DFT results

When the (110) tetragonal AlRu4Ta3 surface (P4/mmm, #123) (10.8 Å thick layer) is calculated with hybrid DFT (HSE06), the work function is 4.69 eV.
We ran DFT-PBEsol on the (100) surface of Hf2N2Se (Immm) (5.3 Å film) and found that its work function is 4.43 eV.